First-principles data

| Compound | Symmetry | Theory | Remark | ΔE_mix vs. Fm-3m Al and Fm-3m In [meV per atom] |
|---|---|---|---|---|
| AlIn | P4/mmm | MACE-MPA-0 (machine-learned potential) | doubtful: the cell and its end members may not have kept one structure | 177.0 |